DFT results

Crystal & Symmetry & Case & Functional & Remark & ω_max(Γ) [cm^-1] \\
\hline
hexagonal gold aluminum silicide AuAl6Si2 & #189 & - & MACE-MPA-0 (machine-learned potential) & without LO-TO splitting & 342 \\
tetragonal AgCdCuSe4Si & #82 & [110] axis strained uniaxially by +2.4% & r²SCAN & without LO-TO splitting & 393 \\
orthorhombic strontium zirconium oxide SrZrO3 & #62 & +1% equibiaxial strain in (001) & GGA-PBEsol & without LO-TO splitting & 764 \\
cubic HO4Rb3Se & #215 & - & r²SCAN & without LO-TO splitting & 850 \\